zinc-blende AlAs, Be substituting for Al next to a vacant As site, charge 0, C3v symmetry, atom: the defect's Be, with 3 As as neighbours | r2SCAN | Einstein frequency along the stiffest axis (all other atoms fixed): 531 1/cm | single-atom vibrational frequency along the axis of intermediate stiffness with all other atoms frozen: 531 1/cm | Einstein-oscillator wavenumber ν̃_E for one atom vibrating along its axis of smallest force constant in an otherwise rigid lattice: 289 1/cm
3C-SiC (F-43m), B on C's site next to a vacancy of C, 3C polytype, charge +1, Cs symmetry, atom: the defect's B, with 4 Si as neighbours | HSE06 at r2SCAN's lattice | Einstein frequency along the stiffest axis (all other atoms fixed): 852 1/cm
cubic Y2O3, Al substituting for Y next to a native O interstitial, charge -2, C1 symmetry, atom: the defect's Al, with 4 O as neighbours | r2SCAN | Einstein frequency along the stiffest axis (all other atoms fixed): 505 1/cm | single-atom vibrational frequency along the axis of intermediate stiffness with all other atoms frozen: 499 1/cm | Einstein-oscillator wavenumber ν̃_E for one atom vibrating along its axis of smallest force constant in an otherwise rigid lattice: 482 1/cm
α-Al2O3 (R-3c), C on Al's site next to Mg on Al's site, charge +3, C1 symmetry, atom: the defect's C, with 3 O as neighbours | r2SCAN (remark: the ground state's spin is unsure) | Einstein frequency along the stiffest axis (all other atoms fixed): 1260 1/cm | single-atom vibrational frequency along the axis of intermediate stiffness with all other atoms frozen: 1191 1/cm | Einstein-oscillator wavenumber ν̃_E for one atom vibrating along its axis of smallest force constant in an otherwise rigid lattice: 745 1/cm
hexagonal GaN, F substituting for N next to Sn substituting for Ga, charge +1, C1 but nearly Cs symmetry, atom: the defect's F, with 3 Ga as neighbours | HSE06 at r2SCAN's lattice | Einstein frequency along the stiffest axis (all other atoms fixed): 327 1/cm
zinc-blende ZnSe (F-43m), Li on Zn's site next to N on Se's site, charge -1, C3v symmetry, atom: the defect's N, with 3 Zn as neighbours | r2SCAN (remark: the cell may be too small) | Einstein frequency along the stiffest axis (all other atoms fixed): 504 1/cm | single-atom vibrational frequency along the axis of intermediate stiffness with all other atoms frozen: 504 1/cm | Einstein-oscillator wavenumber ν̃_E for one atom vibrating along its axis of smallest force constant in an otherwise rigid lattice: 303 1/cm
ZB InP, Be substituting for In next to Si substituting for In, charge 0, Cs symmetry, atom: the defect's Be, with 4 P as neighbours | r2SCAN (remark: further local modes may be missing; the cell may be too small) | Einstein frequency along the stiffest axis (all other atoms fixed): 443 1/cm | single-atom vibrational frequency along the axis of intermediate stiffness with all other atoms frozen: 410 1/cm | Einstein-oscillator wavenumber ν̃_E for one atom vibrating along its axis of smallest force constant in an otherwise rigid lattice: 328 1/cm
cubic GaP, Si substituting for Ga next to a vacant Ga site, charge 0, Cs symmetry, atom: the defect's Si, with 4 P as neighbours | r2SCAN (remark: the ground state's spin is unsure; a nearby empty level may soften the modes too much) | Einstein frequency along the stiffest axis (all other atoms fixed): 375 1/cm | single-atom vibrational frequency along the axis of intermediate stiffness with all other atoms frozen: 359 1/cm | Einstein-oscillator wavenumber ν̃_E for one atom vibrating along its axis of smallest force constant in an otherwise rigid lattice: 350 1/cm
diamond-cubic Ge (Fd-3m), N on Ge's site next to interstitial O, at the measured lattice, charge -1, C1 symmetry, atom: the defect's N, with 3 Ge as neighbours | r2SCAN | Einstein frequency along the stiffest axis (all other atoms fixed): 643 1/cm | single-atom vibrational frequency along the axis of intermediate stiffness with all other atoms frozen: 556 1/cm | Einstein-oscillator wavenumber ν̃_E for one atom vibrating along its axis of smallest force constant in an otherwise rigid lattice: 202 1/cm
2H-WSe2 (P63/mmc), Cl on Se's site next to a vacancy of Se, 2H polytype, at the measured lattice, charge -1, Cs symmetry, atom: the defect's Cl, with 3 W as neighbours | HSE06 | Einstein frequency along the stiffest axis (all other atoms fixed): 291 1/cm
argutite (GeO2), Al substituting for Ge next to Si substituting for Ge, charge -1, C2v symmetry, atom: the defect's Si, with 6 O as neighbours | r2SCAN | Einstein frequency along the stiffest axis (all other atoms fixed): 569 1/cm | single-atom vibrational frequency along the axis of intermediate stiffness with all other atoms frozen: 501 1/cm | Einstein-oscillator wavenumber ν̃_E for one atom vibrating along its axis of smallest force constant in an otherwise rigid lattice: 407 1/cm
monoclinic HfO2 (P21/c), Si on Hf's site next to W on Hf's site, charge 0, C1 symmetry, atom: the defect's Si, with 4 O as neighbours | r2SCAN | Einstein frequency along the stiffest axis (all other atoms fixed): 620 1/cm | single-atom vibrational frequency along the axis of intermediate stiffness with all other atoms frozen: 596 1/cm | Einstein-oscillator wavenumber ν̃_E for one atom vibrating along its axis of smallest force constant in an otherwise rigid lattice: 500 1/cm